Relaxed structures from a DFT study of O on P's site next to P on In's site in InP (F-43m)

They can include metastable forms, forms that only their symmetry keeps from distorting, and reference structures, such as a clean host or a free molecule. Many lattices were held, and may come from another functional. Learned potentials proposed many of the starting structures, and made any amorphous part.

A supercell with the defect (31 In, 1 O and 32 P atoms, charge +3), relaxed in r2SCAN:
64
Lattice="0 0 11.8134 0 11.8135 0 -11.8135 0 0" pbc="T T T"
In -5.908 5.908 0
In -8.837 8.836 0.037
P -10.326 1.433 1.472
P -4.454 1.518 1.453
P -7.402 4.437 1.469
P -1.519 4.454 1.452
P -10.352 7.411 1.526
P -4.436 7.402 1.469
P -1.433 10.326 1.474
P -7.412 10.352 1.526
In -11.582 3.188 2.718
In -3.186 11.584 2.721
In -5.955 2.959 2.947
In -2.959 5.956 2.948
In -8.895 0.016 3.029
In -8.85 5.926 2.957
In -5.927 8.85 2.957
In -0.015 8.895 3.03
P -7.378 1.469 4.438
P -4.454 4.454 4.388
P -7.421 7.42 4.449
P -1.468 7.378 4.439
P -10.326 4.434 4.474
P -4.434 10.326 4.473
P -10.456 10.456 4.657
O -0.85 0.849 5.057
In -8.897 2.876 5.893
In -11.811 5.938 5.91
In -5.941 5.94 5.924
In -2.879 8.895 5.891
P -11.791 11.79 5.93
In -5.938 11.811 5.909
In -8.866 8.866 5.997
In -3.186 3.186 6.136
P -10.457 1.249 7.265
P -1.251 10.456 7.264
P -4.434 1.434 7.394
P -7.412 4.381 7.368
P -1.433 4.433 7.394
P -10.312 7.339 7.408
P -4.381 7.411 7.367
P -7.339 10.312 7.408
In -2.878 0.015 8.824
In -0.017 2.877 8.825
In -5.927 2.949 8.869
In -8.837 5.869 8.884
In -2.95 5.926 8.869
In -5.869 8.836 8.883
In -11.723 8.867 8.854
In -8.865 11.723 8.855
P -7.419 1.456 10.3
P -1.469 1.468 10.343
P -10.353 4.38 10.308
P -4.437 4.437 10.319
P -7.376 7.376 10.344
P -1.457 7.421 10.299
P -4.38 10.352 10.308
P -10.312 10.313 10.382
In -8.85 2.949 11.791
In -2.96 2.959 11.765
In -11.796 5.94 11.779
In -2.948 8.851 11.792
In -11.812 11.811 11.783
In -5.939 11.793 11.781

A supercell with the defect (31 In, 1 O and 32 P atoms, charge +3), relaxed in HSE06:
64
Lattice="0 0 11.8134 0 11.8135 0 -11.8135 0 0" pbc="T T T"
In -5.906 5.906 0
In -8.836 8.836 0.037
P -4.459 1.517 1.447
P -1.518 4.46 1.447
P -10.323 1.435 1.469
P -7.402 4.437 1.47
P -10.353 7.413 1.526
P -4.437 7.402 1.47
P -1.435 10.322 1.469
P -7.413 10.352 1.525
In -11.565 3.208 2.699
In -3.207 11.565 2.7
In -5.956 2.959 2.948
In -2.959 5.956 2.948
In -8.895 0.017 3.029
In -8.847 5.932 2.957
In -5.932 8.847 2.958
In -0.017 8.895 3.031
P -7.378 1.468 4.438
P -4.459 4.459 4.389
P -1.468 7.377 4.439
P -10.322 4.438 4.471
P -7.421 7.421 4.451
P -4.438 10.322 4.471
P -10.451 10.45 4.66
O -0.833 0.834 5.073
In -8.895 2.878 5.889
In -11.811 5.937 5.91
In -5.943 5.942 5.925
In -2.878 8.895 5.889
P -11.779 11.779 5.942
In -5.937 11.811 5.91
In -8.864 8.864 6
In -3.206 3.206 6.154
P -10.451 1.248 7.269
P -1.248 10.451 7.269
P -4.438 1.435 7.397
P -7.412 4.381 7.368
P -1.435 4.437 7.398
P -10.312 7.338 7.409
P -4.381 7.412 7.367
P -7.338 10.312 7.408
In -2.878 0.017 8.825
In -0.017 2.876 8.825
In -5.932 2.949 8.873
In -8.836 5.869 8.884
In -2.949 5.931 8.872
In -5.869 8.836 8.884
In -11.722 8.864 8.856
In -8.864 11.721 8.856
P -7.421 1.455 10.299
P -1.469 1.468 10.343
P -10.353 4.381 10.308
P -4.437 4.437 10.318
P -7.376 7.375 10.344
P -1.456 7.421 10.299
P -4.381 10.352 10.308
P -10.312 10.312 10.381
In -8.847 2.949 11.788
In -2.959 2.958 11.765
In -11.795 5.943 11.777
In -2.949 8.847 11.789
In -11.811 11.81 11.783
In -5.943 11.794 11.777

A supercell with the defect (31 In, 1 O and 32 P atoms, charge +3), relaxed in PBEsol:
64
Lattice="0 0 11.8134 0 11.8135 0 -11.8135 0 0" pbc="T T T"
In -5.908 5.908 -0.001
In -8.836 8.835 0.038
P -4.464 1.52 1.442
P -1.52 4.463 1.443
P -10.319 1.432 1.466
P -7.403 4.439 1.468
P -10.351 7.412 1.526
P -4.439 7.403 1.467
P -1.432 10.319 1.466
P -7.412 10.351 1.525
In -11.565 3.208 2.699
In -3.208 11.565 2.699
In -5.957 2.96 2.947
In -2.961 5.957 2.946
In -8.896 0.013 3.032
In -8.848 5.93 2.958
In -5.93 8.848 2.957
In -0.014 8.896 3.032
P -7.378 1.469 4.438
P -4.464 4.464 4.387
P -1.469 7.377 4.437
P -10.319 4.44 4.475
P -7.42 7.42 4.451
P -4.441 10.319 4.474
P -10.444 10.443 4.656
O -0.846 0.845 5.061
In -8.897 2.875 5.894
In -11.811 5.939 5.909
In -5.942 5.941 5.929
In -2.875 8.895 5.891
P -11.783 11.782 5.938
In -5.94 11.811 5.909
In -8.862 8.863 6
In -3.207 3.207 6.155
P -10.445 1.251 7.277
P -1.251 10.444 7.275
P -4.44 1.432 7.401
P -7.412 4.381 7.369
P -1.432 4.441 7.401
P -10.31 7.336 7.41
P -4.381 7.412 7.368
P -7.336 10.31 7.41
In -2.875 0.013 8.824
In -0.015 2.875 8.824
In -5.93 2.949 8.872
In -8.835 5.868 8.885
In -2.95 5.93 8.872
In -5.868 8.835 8.885
In -11.721 8.863 8.857
In -8.864 11.721 8.857
P -7.42 1.456 10.3
P -1.47 1.469 10.343
P -10.352 4.381 10.308
P -4.439 4.439 10.317
P -7.376 7.376 10.344
P -1.456 7.42 10.3
P -4.381 10.351 10.308
P -10.31 10.31 10.384
In -8.848 2.949 11.79
In -2.961 2.96 11.763
In -11.791 5.942 11.778
In -2.949 8.849 11.79
In -11.811 11.811 11.78
In -5.942 11.791 11.778

A supercell with the defect (31 In, 1 O and 32 P atoms, charge +3), relaxed in RPBE:
64
Lattice="0 0 11.8134 0 11.8135 0 -11.8135 0 0" pbc="T T T"
In -8.835 8.834 0.042
P -10.33 1.427 1.478
P -4.45 1.521 1.456
P -7.405 4.439 1.468
P -1.522 4.45 1.456
P -10.353 7.41 1.53
P -4.439 7.406 1.467
P -1.426 10.331 1.478
P -7.411 10.353 1.53
In -11.611 3.159 2.747
In -3.157 11.613 2.748
In -5.957 2.961 2.945
In -2.964 5.955 2.943
In -8.899 0.009 3.034
In -8.856 5.921 2.963
In -5.921 8.856 2.963
In -0.009 8.899 3.033
P -7.379 1.47 4.438
P -4.451 4.45 4.385
P -1.471 7.378 4.435
P -10.329 4.427 4.479
P -7.42 7.42 4.45
P -4.427 10.33 4.478
P -10.465 10.464 4.658
O -0.884 0.883 5.023
In -8.898 2.873 5.9
In -11.812 5.94 5.905
In -5.936 5.935 5.927
In -2.874 8.898 5.897
P -11.812 11.811 5.909
In -5.939 11.811 5.906
In -8.869 8.868 5.998
In -3.159 3.159 6.109
P -10.466 1.249 7.256
P -1.25 10.465 7.255
P -4.429 1.427 7.389
P -7.41 4.378 7.368
P -1.426 4.428 7.388
P -10.313 7.336 7.408
P -4.378 7.41 7.367
P -7.336 10.312 7.408
In -2.875 0.009 8.822
In -0.011 2.874 8.822
In -5.921 2.944 8.864
In -8.836 5.866 8.886
In -2.944 5.921 8.862
In -5.866 8.834 8.886
In -11.724 8.869 8.852
In -8.868 11.724 8.852
P -7.42 1.457 10.3
P -1.471 1.469 10.341
P -10.354 4.377 10.309
P -4.438 4.439 10.314
P -7.377 7.377 10.343
P -1.457 7.421 10.299
P -4.378 10.353 10.31
P -10.311 10.311 10.384
In -11.811 0 11.78
In -8.856 2.945 11.799
In -2.962 2.961 11.763
In -11.794 5.936 11.784
In -5.908 5.907 11.812
In -2.944 8.857 11.799
In -5.937 11.793 11.785
